Task: estimate the PET-OMat-S (machine-learned potential) result for Co2Ag3 (R-3m).
Answer: lowest zone-centre optic mode frequency (negative when imaginary) 44.15 cm^-1

Q: What does DFT-LDA give for Y2SnS4 (C2/m)?
A: The lowest zone-centre optic mode frequency (negative when imaginary) is 50.10 cm^-1.

Task: estimate the DFT (PBEsol) result for Ta2VMnCo2 (C2/m).
Answer: lowest zone-centre optic mode frequency (negative when imaginary) 116.7 cm^-1

Task: estimate the DFT (PBEsol) result for CaScTaPt2 (I-4m2).
Answer: lowest zone-centre optic mode frequency (negative when imaginary) 109.6 cm^-1, basal-plane resistivity due to electron-phonon scattering at 300 K 28.20 μΩ·cm, phonon-limited electrical resistivity ρc at 300 K 34.20 μΩ·cm, dimensionless electron–phonon coupling λel-ph 0.246 and mean free path of electrons at 300 K 9.817 nm

Task: estimate the rVV10 result for MnTe2 (P-3m1).
Answer: lowest zone-centre optic mode frequency (negative when imaginary) 87.02 cm^-1

Q: What does DFT (PBEsol) give for ordered Ta0.5Nb0.5P (Pmm2)?
A: The lowest zone-centre optic mode frequency (negative when imaginary) is 83.06 cm^-1.

Task: estimate the r2SCAN meta-GGA result for Pt5GaP (P4/mmm).
Answer: lowest zone-centre optic mode frequency (negative when imaginary) 57.72 cm^-1

Q: What does r2SCAN meta-GGA give for ordered Cd0.75Hg0.25Te (P-43m)?
A: The lowest zone-centre optic mode frequency (negative when imaginary) is 24.13 cm^-1, the average κL at 300 K is 1.900 W/(m K) and the mean κ_lat of the monoisotopic crystal at T = 300 K is 1.911 W/(m K).

Task: estimate the DFT (PBEsol) result for ordered HgSe0.5Te0.5 (Pmn21).
Answer: lowest zone-centre optic mode frequency (negative when imaginary) 16.70 cm^-1, average κL at 300 K 1.079 W/(m K) and mean κ_lat of the monoisotopic crystal at T = 300 K 1.080 W/(m K)

Task: estimate the HSEsol result for MgSc2HfO6 (R-3).
Answer: lowest zone-centre optic mode frequency (negative when imaginary) 138.2 cm^-1

Task: estimate the r²SCAN+D3(BJ) result for C2CuN2S2 (P21/c).
Answer: lowest zone-centre optic mode frequency (negative when imaginary) 26.93 cm^-1

Q: What does BEEF-vdW give for NaVCl6 (R-3)?
A: The lowest zone-centre optic mode frequency (negative when imaginary) is 50.65 cm^-1.

Q: What does r2SCAN meta-GGA give for ordered In0.2Al0.8P0.8As0.2 (R3m) (+1% uniaxial strain along [1-100])?
A: The lowest zone-centre optic mode frequency (negative when imaginary) is 51.65 cm^-1, the relative permittivity εr (electronic contribution, averaged over directions) is 7.883 and the directionally averaged long-wavelength refractive index is 2.808.

Q: What does r2SCAN meta-GGA give for CdSn3Se4 (P4/mmm)?
A: The lowest zone-centre optic mode frequency (negative when imaginary) is -34.81 cm^-1.

Task: estimate the r²SCAN+D3(BJ) result for Y2CBr2 (R-3m) (+1.2% shear strain between [11-20] and [0001]).
Answer: lowest zone-centre optic mode frequency (negative when imaginary) 78.94 cm^-1

Q: What does r2SCAN meta-GGA give for Ta3Mo2 (I4/mmm)?
A: The lowest zone-centre optic mode frequency (negative when imaginary) is 60.25 cm^-1.

Q: What does HSE06+D3(BJ) give for Te2O3F2 (P-1) (-1% biaxial strain in the (001) plane)?
A: The lowest zone-centre optic mode frequency (negative when imaginary) is 78.73 cm^-1.

Q: What does r2SCAN meta-GGA give for NbCo5 (F-43m) (at 6 GPa)?
A: The lowest zone-centre optic mode frequency (negative when imaginary) is 80.86 cm^-1.

Q: What does r2SCAN meta-GGA give for YAgHfS4 (Imma)?
A: The lowest zone-centre optic mode frequency (negative when imaginary) is 47.71 cm^-1, the average κL at 300 K is 2.018 W/(m K) and the mean κ_lat of the monoisotopic crystal at T = 300 K is 2.021 W/(m K).

Task: estimate the PET-OMAD-S (machine-learned potential) result for AgCuHgPbSe4 (I-4) (remark: metallic, and in good metals electrons carry most of the heat; the lattice part leaves out scattering by electrons, so may be too high).
Answer: lowest zone-centre optic mode frequency (negative when imaginary) 28.22 cm^-1, average κL at 300 K 0.909 W/(m K), κL (⊥ c, 300 K) 0.960 W/(m K), lattice thermal conductivity in the c direction at 300 K 0.808 W/(m K) and mean κ_lat of the monoisotopic crystal at T = 300 K 0.911 W/(m K)

Q: What does CHGNet 0.3.0 (machine-learned potential) give for C40 VSi2 (P6222)?
A: The lowest zone-centre optic mode frequency (negative when imaginary) is 66.49 cm^-1.

Q: What does HSE06 hybrid DFT give for D1a MoNi4 (+1.5% biaxial strain in the (001) plane)?
A: The lowest zone-centre optic mode frequency (negative when imaginary) is 180.2 cm^-1.

Q: What does r²SCAN+rVV10 give for AlB2N3 (Cm) (-3% uniaxial strain along [100])?
A: The lowest zone-centre optic mode frequency (negative when imaginary) is 152.1 cm^-1, the average κL at 300 K is 216.5 W/(m K) and the mean κ_lat of the monoisotopic crystal at T = 300 K is 227.8 W/(m K).

Task: estimate the PET-OMat-S (machine-learned potential) result for Ca3Zn3BiAs2H3 (R3).
Answer: lowest zone-centre optic mode frequency (negative when imaginary) 59.86 cm^-1

Q: What does MACE-MPA-0 (machine-learned potential) give for SrLi2SiTe4 (I-42m)?
A: The lowest zone-centre optic mode frequency (negative when imaginary) is 38.98 cm^-1.

Q: What does HSE12 give for CdTi2C (R3m)?
A: The lowest zone-centre optic mode frequency (negative when imaginary) is 85.23 cm^-1.

Task: estimate the PET-OMat-S (machine-learned potential) result for Co2NiGe2 (R3m).
Answer: lowest zone-centre optic mode frequency (negative when imaginary) 117.4 cm^-1

Task: estimate the r2SCAN meta-GGA result for Sr2SbSnP (P21/m).
Answer: lowest zone-centre optic mode frequency (negative when imaginary) 46.89 cm^-1, average κL at 300 K 1.958 W/(m K) and mean κ_lat of the monoisotopic crystal at T = 300 K 1.967 W/(m K)

Task: estimate the SevenNet-l3i5 (machine-learned potential) result for TiAgCu (I4mm) (on the lattice of ZrAgCu).
Answer: lowest zone-centre optic mode frequency (negative when imaginary) 114.7 cm^-1

Q: What does r2SCAN meta-GGA give for InAl6P6As (R3m) (on the lattice of GaAl6P6As)?
A: The lowest zone-centre optic mode frequency (negative when imaginary) is 42.90 cm^-1.

Q: What does r2SCAN meta-GGA give for Ca3PCl3 (Cmmm)?
A: The lowest zone-centre optic mode frequency (negative when imaginary) is 75.95 cm^-1, the relative permittivity εr (electronic contribution, averaged over directions) is 4.032 and the directionally averaged long-wavelength refractive index is 2.008.

Task: estimate the SevenNet-0 (machine-learned potential) result for WV2C2 (R-3m).
Answer: lowest zone-centre optic mode frequency (negative when imaginary) 104.9 cm^-1